First-principles data

## RaBe(PO₄)F [Cc, monoclinic]
r2SCAN results
splitting of the top two valence bands: 0.00 eV

## Li2HfTiRh2Ge2 [P-4m2]
r2SCAN results
splitting of the top two valence bands: 0.03 eV

## ZnAl₂S₄ [P4̄2m, tetragonal]
r2SCAN results
splitting of the top two valence bands: 0.00 eV

## C₁₂H₁₃N₂O₈V [P1̄, triclinic]
r²SCAN+rVV10 results
splitting of the top two valence bands: 0.00 eV

## SrGa₁₂O₁₉ magnetoplumbite
r2SCAN results
splitting of the top two valence bands: 0.00 eV

## Al₃BN₄ [Cm, monoclinic]
r2SCAN results
splitting of the top two valence bands: 0.01 eV

## KVO2(IO3)2 [P21/c]
r2SCAN results
splitting of the top two valence bands: 0.00 eV

## Rb₂BaCeS₄ [Imma, orthorhombic]
r²SCAN+rVV10 results
splitting of the top two valence bands: 0.04 eV